First-principles data

orthorhombic MoW4 [Fmmm, no. 69], ε_[010] = +2.4%, uniaxial
functional: PET-OMAD-S (machine-learned potential)
energy relative to the unstrained structure: 8.283 meV atom⁻¹
uniaxial stress (tension positive): 7.059 GPa

Al4P3Sb [Amm2], +2% uniaxial strain along [100]
functional: GFN1-xTB (tight binding)
energy relative to the unstrained structure: 2.475 meV atom⁻¹
uniaxial stress (tension positive): 1.736 GPa

ScAl5N6 [P3m1], -3% biaxial strain in the (0001) plane
functional: PET-OMAD-S (machine-learned potential)
energy relative to the unstrained structure: 24.81 meV atom⁻¹
average in-plane stress (tensile positive): -12.73 GPa

tetragonal AuRb2H5 [I4mm, no. 107], +1.2% biaxial strain parallel to (001)
functional: WC
energy relative to the unstrained structure: 0.467 meV atom⁻¹
average in-plane stress (tensile positive): 0.306 GPa